formula  system  theory  remark  result
P42/nmc tetragonal ZrO2 containing 6.25% scandium and 6.25% tantalum on the metal sites  unstressed, disorder represented by a single Zr28Sc2Ta2O64 quasirandom cell  HSE06 on r2SCAN+rVV10 geometries  not checked against measurements  computed band gap (counting any defect levels) 5.53 eV
polar orthorhombic (Pca21) Hf0.5Zr0.5O2 with Lu on 6.25% of the cation sites and compensating vacancies on 1.56% of the O sites  stress-free, one quasi-random Hf15Zr15Lu2O63 cell, lowest unconstrained path found for polarization reversal in 32 formula units  HSE06 on r2SCAN+rVV10 geometries  -  computed band gap (at the transition state) 5.43 eV
Al0.67Sc0.33N (wurtzite), La content 16.7% of cation sites  stress-free, single Al24Sc16La8N48 special quasirandom structure, lowest-barrier path found without constraints for polarization reversal in 48 formula units  HSE06 on r2SCAN+rVV10 geometries  -  computed band gap (at the transition state) 3.31 eV
wurtzite-structure AlN containing 4.17 at.% lithium and 4.17 at.% tantalum relative to total cations  unstressed, disorder represented by a single Al44Li2Ta2N48 quasirandom cell  LDA  the same calculation in HSE06 missed its lab check  computed band gap (counting any defect levels) 2.42 eV
ZrO2:Ge (Pca2₁, Ge on 6.25% of cation sites)  (001) film, in-plane biaxial strain -1%, a single quasi-random Zr30Ge2O64 configuration  r2SCAN  not checked against measurements  computed band gap (counting any defect levels) 4.29 eV
wurtzite Al0.75Sc0.25N doped with Hf (6.25% of cation sites), charge-compensated by cation vacancies (2.08% of cation sites)  unstressed, disorder represented by a single Al32Sc12Hf3N48 quasirandom cell  HSE06 on r2SCAN+rVV10 geometries  this method missed its lab check  computed band gap (counting any defect levels) 3.69 eV
wurtzite-structure AlN containing 8.33 at.% zinc and 8.33 at.% zirconium relative to total cations  stress-free, single Al40Zn4Zr4N48 special quasirandom structure, lowest-barrier path found without constraints for polarization reversal in 48 formula units  HSE06 on r2SCAN+rVV10 geometries  -  computed band gap (at the transition state) 3.34 eV
tetragonal (P42/nmc) Hf0.5Zr0.5O2 with Mg on 6.25% of the cation sites and compensating vacancies on 3.12% of the O sites  clamped to the polar phase's (001) plane at -2% biaxial strain, in its own lowest orientation, one quasi-random Hf15Zr15Mg2O62 cell  r2SCAN  not checked against measurements; the tetragonal cell is distorted, and is tetragonal only on average  computed band gap (counting any defect levels) 4.59 eV
Y,Gd-codoped polar orthorhombic (Pca2_1) Hf0.5Zr0.5O2 with Y on 6.25% and Gd on 6.25% of the cation sites and compensating vacancies on 3.12% of the O sites  stress-free, single Hf14Zr14Y2Gd2O62 special quasirandom structure, lowest-barrier path found without constraints for polarization reversal in 32 formula units  HSE06 on r2SCAN+rVV10 geometries  4f levels left out  computed band gap (at the transition state) 4.90 eV
non-polar orthorhombic (Pbcn) Hf0.5Zr0.5O2 with Sn on 12.5% of the cation sites  stress-free, one quasi-random Hf14Zr14Sn4O64 cell  r2SCAN  not checked against measurements  computed band gap (counting any defect levels) 4.62 eV
cubic zinc-blende Al0.75Sc0.25N with 16.7% of the cations substituted by Gd  unstressed, disorder represented by a single Al28Sc12Gd8N48 quasirandom cell  LDA  the same calculation in HSE06 missed its lab check; 4f levels left out  computed band gap (counting any defect levels) 2.45 eV
Gd-doped tetragonal (P42/nmc) ZrO2 with Gd on 6.25% of cation sites and compensating vacancies on 1.56% of O sites  epitaxially strained to the (001) plane of the polar phase at -1% biaxial strain, in its own lowest-energy orientation, single Zr30Gd2O63 SQS  PBEsol  not checked against measurements; 4f levels left out  computed band gap (counting any defect levels) 3.99 eV